Formula  System  Theory  Remark  Result
a-In-Ga-O (cation ratio In:Ga = 3:1)  O vacancy holding one H (charge 0; as H on metal; the missing O was bonded to 4 In; nearest metals In at 1.9 Å, In at 2.0 Å, In at 2.4 Å, In at 3.8 Å and In at 3.8 Å)  hybrid DFT (HSE06)  not checked against measurements; a learned potential made the glass; it may ionize in a larger cell  E_q − ½(E_(q−1) + E_(q+1)) (> 0: charge state q never stable) 1.03 eV
Hf2PbC MAX phase  orientation-averaged, single crystal, diffuse surface scattering (p = 0)  r2SCAN + a Boltzmann size-effect model  not checked against measurements; its bulk resistivity comes from a calculation that missed its lab check  295 K resistivity of a square nanowire, 5 nm × 5 nm cross-section 69.0 micro-ohm cm; 295 K resistivity of a square nanowire, 10 nm × 10 nm cross-section 46.9 micro-ohm cm; 295 K resistivity of a square nanowire, 20 nm × 20 nm cross-section 35.8 micro-ohm cm; 295 K resistivity of a square nanowire, 50 nm × 50 nm cross-section 29.4 micro-ohm cm
short-circuited SrRuO3/BaTiO3/SrRuO3 (001) capacitor with a tetragonal P4mm film and SrO-terminated electrodes  17-cation-layer film, TiO2 termination, biaxial epitaxial strain of -2%, SrRuO3 (cubic perovskite) strained to the film lattice, abrupt monodomain model, polarization pointing from the first layer to the last  r2SCAN+rVV10  not checked against measurements  polar cation–anion offset (out of plane, cation plane no. 13) 0.15 Å; polar cation–anion offset (out of plane, cation plane no. 14) 0.13 Å; polar cation–anion offset (out of plane, cation plane no. 15) 0.15 Å; polar cation–anion offset (out of plane, cation plane no. 16) 0.13 Å; polar cation–anion offset (out of plane, cation plane no. 17) 0.12 Å
the reaction SiCl3CH3* → SiCl2CH3* + Cl* on Ru(0001)  -  RPBE//rev-vdW-DF2  -  E_a,app (from the gas-phase reactant) 1.06 eV
a-In–Ga–Zn–O with cation ratio In:Ga:Zn = 2:1:2  O atom (neighbours Zn at 2.03 Å (which has 4 O), In at 2.09 Å (5 O), In at 2.12 Å (5 O), In at 2.34 Å (6 O); 2.43 Å from the defect) at an O vacancy (charge +2; the missing O was bonded to 2 In and 2 Zn; nearest metals In at 2.4 Å, Zn at 2.7 Å, In at 2.8 Å, Zn at 3.2 Å and In at 3.6 Å), spectral broadening 1 eV, measured ZnO peak used as the energy calibration standard  r2SCAN with a full core hole  not checked against measurements; a learned potential made the glass; includes a lasting rearrangement of the glass  O K-edge σ_abs at peak 1 of 2 1.05 Mb; X-ray absorption cross-section σ at the 2nd of 2 O K-edge peaks 0.80 Mb
Q³ α-cristobalite SiO2(101) surface (4.9 SiOH nm⁻²)  band of the antisymmetric C-H stretch of CH3 bonded to N (the 3rd highest in wavenumber of 3 such; 2 modes per cell) at the reacting site after the step O-H* + Mo(NtBu)2(NMe2)2 → O-Mo(NtBu)2(NMe2)* + HNMe2, cell covering 1.6 square nanometres  rev-vdW-DF2  the product may have lower forms  bond length averaged over the stretching bonds 1.107 Å
gaseous SnCl3(OH)  name: trichloro(hydroxo)tin  ωB97X-D3(BJ)  -  Sn partial atomic charge (Hirshfeld) 0.63 e; lowest Hirshfeld partial charge on any Cl atom -0.16 e; highest q_Hirshfeld among the Cl atoms -0.14 e; Hirshfeld charge of the hydroxo ligand -0.18 e
clean Cu(111)  one impact of a neutral 25 eV Ar atom, normal incidence, aimed 0.1 Å from the center of the widest gap in the top layer, impact parameters 1.36 and 1.47 Å to two top-layer Cu atoms, slab temperature 0 K, depth measured from the topmost host atom (negative above it)  r2SCAN molecular dynamics  one trajectory, not a mean  substrate kinetic energy E_k at 214.3 fs 6.85 eV
first transition state in the aqueous cleavage of the Si-Si bond of SiH2(SiH3)-SiH3 (a cluster model of silicon) by water (helped by NH3)  3 further explicit waters, etchant at 1 mol/L, associative path; at this point: Si-O forms  ωB97M-V/SMD//B3LYP-D4  -  Wiberg bond index of the Si–Si bond to the leaving group 0.98; central Si atomic charge (IAO) 0.34 e; q_IAO(leaving Si) 0.36 e; Wiberg bond index (WBI) for the incipient Si–O bond 0.25
amorphous InGaZnO4  Zn atom (neighbours O at 1.88, 1.89 and 1.94 Å; nearest metal Zn at 2.84 Å; 2.19 Å from the defect) at an O vacancy (charge +2; the missing O was bonded to 2 In and 2 Zn; nearest metals Zn at 2.2 Å, In at 2.4 Å, In at 2.4 Å, Ga at 3.0 Å and Zn at 3.5 Å)  r2SCAN ΔSCF  not checked against measurements; a learned potential made the glass; includes a lasting rearrangement of the glass; without the cell's charged background, about 0.2 eV higher per unit of positive charge  E_B(Zn 2p) − ⟨E_B(Zn 2p, defect-free film)⟩ 0.81 eV
monoclinic (P21/c) Hf0.5Zr0.5O2 with Y on 6.25% of the cation sites, Gd on 6.25% of the cation sites and compensating vacancies on 3.12% of the O sites  stress-free, one quasi-random Hf14Zr14Y2Gd2O62 cell  r2SCAN+rVV10  -  effective coordination number of Gd 6.6; mean Gd bond length 2.310 Å; effective coordination number of O 3.4; mean O bond length 2.141 Å
gaseous FeCpMe(CO)⁺  quartet, cation of: carbonyl(cyclopentadienyl)(methyl)iron  ωB97M-V//ωB97X-D3(BJ)  a ground state's spin is unsure  ΔE_elec (doublet − quartet) 0.19 eV
(0001)-oriented α-Al2O3 with its surface hydroxylated to 15.3 bridging OH per nm²  Ga atom (in C2H6Ga; bonded to 2 C, and to 2 O of the surface) of the adsorbed product of the step O-H* + GaMe3 → O-GaMe2* + CH4, adsorption density 0.73 nm⁻²  PBEsol ΔSCF on r2SCAN+rVV10 geometries  its lab check passed, but had no case like this; its calibration, in a metal, may not carry over; the product may have lower forms  BE(Ga 2p3/2) relative to E_vac of the surface prior to adsorption (single-line experimental calibration) 1121.19 eV
gaseous BH2(OEt)⁺  doublet, cation of: ethoxyborane  ωB97X-D3(BJ)  -  B partial atomic charge (Hirshfeld) 0.37 e; Hirshfeld net atomic charge of each hydrogen atom bonded only to the central boron atom 0.09 e; sum of Hirshfeld atomic charges over the ethoxo ligand 0.46 e; Hirshfeld spin on B 0.11; Hirshfeld spin density on each terminal H of the central B atom 0.17; Hirshfeld spin population of the ethoxide ligand 0.55
otherwise H-passivated Ge(001)-2×1 surface  reaction PH3(g) → PH2* + H* (dissociative adsorption; PH2 goes to the Ge atom and H to the Sn atom) at the two atoms of one dimer (bare Ge and bare Sn), cell cross-section 2.56 nm² parallel to the surface  r2SCAN+rVV10  -  difference in zero-point energy between the transition state and the adsorbed state -0.12 eV; ZPE contribution to the saddle-point energy relative to the separated reactants -0.03 eV; change in zero-point energy on adsorption, before reaction 0.09 eV; ΔZPE of reaction (separated reactants → product) 0.01 eV
loss of one H atom from adsorbed CH3C(CH3)NC to the Ni/Si-terminated NiSi(111) surface, leaving CH3C(CH2)NC* and H*  -  harmonic transition-state theory on r2SCAN+rVV10//rev-vdW-DF2  the same calculation in rev-vdW-DF2 missed its lab check on barriers  base-10 logarithm of the forward reaction rate constant in s⁻¹ at 200 °C -2.6; base-10 logarithm of the forward reaction rate constant in s⁻¹ at 300 °C 0.0; base-10 logarithm of the forward reaction rate constant in s⁻¹ at 400 °C 1.9
vitreous MgAl2O4  reaction Al-O + H2O → Al-OH + H-O of one molecule with one Al-O bond, at one 1.83 Å bond picked for a low transition state, with the attacked Al bonded to 4 O, and the leaving O to 3 Al at angles of 112° and 131° to the bond, before the molecule comes  r2SCAN+rVV10  a learned potential made the glass  Bader effective charge of the Al being attacked 2.48 e; Bader charge of the leaving oxygen -1.68 e
a-In–Ga–Zn–O with cation ratio In:Ga:Zn = 1:1:4  O atom (neighbours Zn at 1.90 Å (which has 3 O), Ga at 1.93 Å (5 O), In at 2.16 Å (4 O); 2.15 Å from the defect) at an O vacancy (charge +2; the missing O was bonded to 1 In and 3 Zn; nearest metals In at 1.6 Å, Zn at 2.5 Å, Zn at 2.5 Å, Zn at 2.7 Å and Ga at 3.0 Å)  LAK ΔSCF on r2SCAN geometries  not checked against measurements; a learned potential made the glass; without the cell's charged background, about 0.2 eV higher per unit of positive charge  E_B(O 1s) − ⟨E_B(O 1s, defect-free film)⟩ 0.36 eV
hydrogenated amorphous silicon nitride (SiN:H) with 20% H (modelled as Si44N62H26)  reaction Si-N + H2O → Si-OH + H-N of one molecule with one Si-N bond, mean over 3 typical bonds  r2SCAN on r2SCAN+rVV10 geometries  the same calculation in r2SCAN+rVV10 missed its lab check on reaction energies; the glass is a bond-switching model; many such bonds gave no path; at some sites the attacked bond doesn't fully break; at some sites it includes a lasting rearrangement of the glass  reaction energy relative to the gas-phase molecule and the pristine glass (negative = exothermic) 1.44 eV
the gas-phase dissociative ionization e⁻ + HfCpBr3 → HfCpBr2 + Br⁺ + 2 e⁻  -  B2GP-PLYP-D3(BJ)//ωB97X-D3(BJ)  not checked against measurements  0 K thermochemical limit for the reaction 16.14 eV
isolated slab with 5 metal-atom layers built from bulk ferroelectric Pca21 HfO2 in the (111) orientation  top and bottom surfaces each with 3 adsorbed NH3 per 45 Å² cell, polar direction c  PBEsol on r2SCAN+rVV10 geometries  not checked against measurements; includes the effect of the field from its faces' net charge  surface excess energy per unit area relative to the parent crystal and gaseous NH3 at 0 K, averaged over both sides 0.361 J/m2; excess energy over the bulk monoclinic (P21/c) polymorph and free NH3 molecules at 0 K 161.1 meV per cation; reaction energy per NH3 taken up by the bare film (negative if exothermic) -0.992 eV
sodium- and indium-codoped wurtzite ZnO, with 4.17% and 4.17% of cation sites occupied, respectively  unstressed single-domain crystal, disorder represented by a single Zn44Na2In2O48 quasirandom cell  r2SCAN+rVV10  not checked against measurements  e33 piezoelectric coefficient 1.42 C m⁻²; e31 piezoelectric coefficient -0.67 C m⁻²; e15 piezoelectric coefficient -0.52 C m⁻²; effective thin-film piezoelectric coefficient e31,f -1.48 C m⁻²
fluorine impurity occupying the oxygen site at a head-to-tail 90° domain wall parallel to (101) in the tetragonal phase of PbTiO3  q = +1, defect at (x, y, z) = (0, 0.5, 0.5) in the nonpolar parent cell, 1 defect/89 Å² of DW  PBEsol on r2SCAN+rVV10 geometries  not checked against measurements; the periodic cell distorts the wall's potential step; uncorrected for its images' field, which can attract the wall  defect-to-DW binding energy (positive means attraction) 0.029 eV; absolute energy difference between the two domains 0.031 eV
AlAs  point defect Ni_i, dopant-favourable growth limit, μ_Ni − μ_Ni(elemental) = -0.35 eV  r2SCAN with HSE06 band edges  a lower state may be missing; not checked against measurements  charge-state +2 formation energy (E_F at the VB maximum) 1.12 eV; charge-state +1 formation energy (E_F at the VB maximum) 1.06 eV; charge-state 0 formation energy (E_F at the VB maximum) 1.67 eV; charge-state -2 formation energy (E_F at the VB maximum) 6.48 eV; formation energy (E_F = E_g/2) 1.67 eV